LaTiGaGe2 [I-4m2] was studied in PBEsol (remark: doubtful), where its resistivity from phonons at 300 K (in the basal plane) equals 93.93 μΩ cm, its resistivity from phonons at 300 K (along c) equals 118.2 μΩ cm, its electron-phonon coupling constant λ equals 0.370 and its electrons' mean free path at 300 K equals 3.600 nm.
Within PET-MAD-S 1.6+D3(BJ) (machine-learned potential), TiSnPtS6 [P3m1] (strained +1.8% in shear between [1-100] and [11-20]) is found to have an energy relative to the unstrained cell of 1.000 meV/atom and a shear stress of 0.928 GPa.
Zn2InGa3O8 [R-3m] was studied in r2SCAN, where its volume equals 10.9 Å³/atom.
Within HSE06, Li3As [Pm-3n] is found to have a calculated smallest direct gap of 1.528 eV.